clean Si0.5Ge0.5(001)-2×1, band of the rock of BH2 bonded to Si (one mode per cell) at the reacting site after the step BH3(g) → BH2* + H* (at the two atoms of one dimer (bare Si and bare Si)), 2.5 nm² cell
functional: r2SCAN+rVV10
remark: not checked against measurements; the product may have lower forms
infrared intensity (per cell, field normal to the surface): 0.0 km/mol

gas-phase oxidative addition CoCp(CO) + HBr → CoHCpBr(CO)
functional: ωB97M-V//ωB97X-D3(BJ)
remark: this method missed its lab check on transition metals' reaction enthalpies; a species has a lower, rearranged form
reaction enthalpy at 298 K: -71.0 kJ/mol
Gibbs energy of reaction at 100 °C and 1 bar: -10.3 kJ/mol
Gibbs energy of reaction at 200 °C and 1 bar: 6.2 kJ/mol
Gibbs energy of reaction at 300 °C and 1 bar: 22.7 kJ/mol
Gibbs energy of reaction at 400 °C and 1 bar: 39.1 kJ/mol

hydroxylated monoclinic ZrO2(-111), with 4.5 bridging OH per nm², surface Zr atom (bonded to 6 O, and to Cl of the adsorbate; 1.5 Å below the adsorbate-free surface's top heavy atom; one of 2 alike) beside reacted PCl3 (split into ClP (on O) and 2 × Cl (on Zr)), coverage 0.75 per nm²
functional: r2SCAN+rVV10
remark: other products may be lower
shortest bond length Zr-O: 2.06 Å
longest bond length Zr-O: 2.37 Å
bond length Zr-Cl (to the adsorbate): 2.62 Å

P-4m2 InAlP2 doped with 1.4×10²¹ cm⁻³ Ge (12.5% of the Al sites), ordered alloy, periodically repeated neutral dopants, lattice constants fixed at the undoped r2SCAN values
functional: r2SCAN
remark: not checked against measurements
mean linear lattice strain if the cell were freed: 0.255 %
lattice strain along c if the cell were freed: 0.042 %
lattice strain perpendicular to c if the cell were freed: 0.362 %
linear lattice strain per dopant density: 1.88 Å³
computed change in the band gap from the dopants' lattice strain alone: 0.024 eV

triclinic Ge4Se3S (P-1), Mg_{i}, ordered alloy
functional: DD-RSH-CAM
remark: a further charge may be stable; a lower state may be missing; the guest may have taken a host atom's site; this method missed its lab check
lowest stable charge: 0.00 e

ZnO, Tc incorporated on the Zn sublattice, charge +2, spin 1/2, about Cs symmetry, nucleus: Tc with 5 O at 1.84 to 2.15 Å, part of the defect and with the most spin
functional: HSE06
remark: the ground state is unsure
net spin on the atom (in its Voronoi cell): 0.816 electrons
net s spin on the atom (in its PAW sphere): 0.004 electrons
net d spin on the atom (in its PAW sphere): 0.775 electrons
net f spin on the atom (in its PAW sphere): 0.001 electrons

clean RuO2(110) surface, ordered monolayer of the phosphonic acid C4H11O3P (R-PO(OH)2 → RPO3H* + H*, R = butyl, H* on a surface anion)
functional: BEEF-vdW on rev-vdW-DF2 geometries
remark: this kind of calculation missed its lab check; r2SCAN+rVV10's magnetism here may be an artefact; at one density or more, not every molecule is bonded to the surface; at one density or more, a proton has passed between the heads, so the equation gives their average form; at one density or more, without spin, though the layer may be magnetic
packing density with the lowest energy per molecule (out of 2.55, 3.4 and 5.1): 2.55 molecules/nm²

cubic ScAl (Pm-3m), Zr_{Sc}
functional: RPBE on r2SCAN geometries
remark: not checked against measurements
solution energy (against bulk Zr and bulk Sc): 0.22 eV

inward fluorine diffusion at TiSi2(111) (C54 phase, Si-terminated), axes a < b < c, 1.5 F atoms/nm², from its most stable site up to 2.15 Å deep to that 2.15 to 4.3 Å deep
functional: rev-vdW-DF2
remark: not checked against measurements; the clean surface is partly reconstructed; a lower route may have been missed; not the effective barrier, as the route passes a lower minimum that would trap the atom
energy of the saddle point relative to the starting site (without zero-point energy): 0.69 eV

amorphous Ga-Zn oxide (Ga:Zn = 5:1), O atom (bonded to 2 Ga and 1 Zn; 3.64 Å from the defect) at interstitial H (charge -1; as a hydroxyl; nearest metals Ga at 2.4 Å, Ga at 2.5 Å, Ga at 2.6 Å, Ga at 2.6 Å and Ga at 2.9 Å)
functional: HSE06 on r2SCAN geometries
remark: such values missed their lab check; a learned potential made the glass; metals trap two of the electrons; includes a lasting rearrangement of the glass
quadrupole coupling C_Q of ¹⁷O: 4.66 MHz

zinc-blende ZnS (F-43m), He migration by the interstitial mechanism, path: the lowest for long-range travel, charge 0
functional: HSE06
remark: not checked against measurements
lowest principal value of the saddle's elastic dipole less the ground state's orientation average (positive if it expands the crystal): -2.0 eV
middle principal value of the saddle's elastic dipole less the ground state's orientation average (positive if it expands the crystal): 2.8 eV
highest principal value of the saddle's elastic dipole less the ground state's orientation average (positive if it expands the crystal): 2.8 eV

reactant complex of the gas-phase reaction Al(CH3CH(CH3)O)(CH3)2 + Si(OH)3(Si(OH)3) → Al(CH3CH(CH3)O)(Si(OH)3)(CH3) + Si(OH)3(CH3), singlet; second reactant: a molecular model of an oxygen vacancy, which is an Si-Si bond; surface modeled: silica
functional: ωB97X-D3(BJ)
Al-C distance (bond that the reaction breaks): 1.96 Å
Al-C Mayer bond order (bond that the reaction breaks): 1.12
Si-Si distance (bond that the reaction breaks): 2.32 Å
Si-Si Mayer bond order (bond that the reaction breaks): 0.88
Al-Si distance (bond that the reaction forms): 3.23 Å
Al-Si Mayer bond order (bond that the reaction forms): 0.03

silicon nitride wet-etch step in which aqueous HF with HCl breaks the Si-N bond of the model cluster Si(NH2)F2-NHSiH3, 3 additional explicit water molecules, 1 M preassociated etchant, associative pathway
functional: LC-ωPBE-D3(BJ)/SMD//B3LYP-D4
remark: this method missed its lab check
Gibbs energy of the reactant complex relative to the separated reactants (25 °C): 10.6 kJ/mol
Gibbs energy of the first transition state relative to the separated reactants (Si-F forms, 25 °C): 14.4 kJ/mol
Gibbs energy of the first intermediate relative to the separated reactants (adduct, 25 °C): -41.3 kJ/mol
Gibbs energy of the second transition state relative to the separated reactants (2 H transfers, 25 °C): -34.6 kJ/mol
Gibbs energy of the second intermediate relative to the separated reactants (adduct, 25 °C): -43.7 kJ/mol
Gibbs energy of the third intermediate relative to the separated reactants (adduct, 25 °C): -111.1 kJ/mol

hexagonal vanadium disilicide (P6_222), Br_{i}, lowest-energy site, Br kicks out Si and occupies its site, Br coordinated by 5 V and 9 Si, host Si displaced off-lattice, Br referenced to HBr with H2 as by-product
functional: RPBE on rescaled r2SCAN geometries
remark: not checked against measurements; the lowest interstitial has a host atom off its site, which may take a high barrier to reach; in the undisturbed crystal it would dissolve less, bind to vacancies much more strongly and perhaps move faster
solution energy (without zero-point energy): 8.38 eV
solution energy (with zero-point energy from r2SCAN): 8.39 eV

Sn_2 on Si(100)-(2×1) fully terminated by H at one H per dimer atom
functional: r2SCAN+rVV10
remark: this method missed its lab check; reactions weren't searched for, so a lower one may exist
energy of a form that breaks surface bonds, relative to the lowest intact form: -0.70 eV

O-vacancy defect near the interface of an amorphous HfO2 film on amorphous SiO2 (model #2), 5.3 Å into the amorphous SiO2 from interface 1, total charge 0, reaction: Si-Si + H2O → Si-OH + H-Si
functional: RPBE + transition-state theory with a kT/h prefactor
remark: one path at one site in one model; not checked against measurements
log10 of the zero-point-corrected forward rate per second (at 125 °C): 2.8
log10 of the zero-point-corrected forward rate per second (at 400 °C): 7.1
log10 of the zero-point-corrected reverse rate per second (at 125 °C): -16.1
log10 of the zero-point-corrected reverse rate per second (at 400 °C): -4.0